Simulation summary

cubic MgZn₃Se₄ in No. 215, Zn-site Ge, ordered alloy; DD-RSH-CAM; nearest-neighbour distance dNN of Ge (neighbour: Se), charge +2 2.37 Å; off-centre displacement of the Ge atom at charge +2 0.01 Å; nearest-neighbour distance dNN of Ge (neighbour: Se), charge +1 2.53 Å; off-centre displacement of the Ge atom at charge +1 0.00 Å; nearest-neighbour distance dNN of Ge (neighbour: Se), charge 0 2.65 Å; off-centre displacement of the Ge atom at charge 0 0.02 Å